An O atom (bonded to 1 Ga and 2 Zn; 3.87 Å from the defect) at interstitial H (charge -1; as a hydroxyl; nearest metals Ga at 2.3 Å, Zn at 2.5 Å, In at 2.6 Å, In at 2.8 Å and Zn at 2.8 Å) in amorphous In-Ga-Zn oxide (In:Ga:Zn = 3:1:2) was studied in r²SCAN (remark: such values missed their lab check; a learned potential made the glass; it may ionize in a larger cell; metals trap two of the electrons, and in HSE06 such forms are almost never as stable as charge +1), where its quadrupole coupling C_Q of ¹⁷O equals 4.12 MHz and its field-gradient asymmetry η equals 0.65.
A Ga atom (with a share of the trapped electrons; neighbours O at 1.85, 1.93 and 1.94 Å; nearest metal Zn at 2.40 Å; 1.7 Å from the defect) at an O vacancy holding one H (charge -1; as H on metal; the missing O was bonded to 1 In, 1 Ga and 1 Zn; nearest metals Ga at 1.7 Å, Zn at 1.7 Å, In at 2.4 Å, Ga at 2.6 Å and In at 2.9 Å) in amorphous InGaZnO₄ (a-InGaZnO₄) was studied in r²SCAN (remark: a learned potential made the glass; it may ionize in a larger cell; metals trap two of the electrons, and in HSE06 such forms are almost never as stable as charge +1), where its gain of s electrons in the atom's sphere (relative to the same atom without the defect) equals 0.13.
F on O's site next to Mg on Al's site in α-Al2O3 [R-3c] (charge -1, spin 1/2, about C1 symmetry, nucleus: Al with 5 O at 1.83 to 2.04 Å, with the most spin) was studied in DD-PBE0 on HSE06 geometries (remark: this charge is never the stable one), where its quadrupole coupling eQVzz/h of ²⁷Al equals -8.20 MHz and its net spin on the atom (in its Voronoi cell) equals 0.299 electrons.
Within r2SCAN+rVV10, the etch step (*N)2SiF2 + FNO(g) → (*N)SiF3 + *N(NO) (FNO breaking the Si-N back bond; once the site has reacted with 1 HF; the site also has a dative bond to *NH2) on β-Si₃N₄(0001) surface with 6.0 F atoms and 6.0 NH groups per nm² (periodic slab with a lateral area of 1.50 nm²) (remark: this method missed its lab check on barriers; a lower path may exist) is found to have an activation barrier (from the adsorbed state) of 0.45 eV, a transition-state energy (relative to the separated reactants) of 0.10 eV, a reverse barrier (from an intermediate) of 0.12 eV and an overall barrier (largest rise from any state to a later one) of 0.45 eV.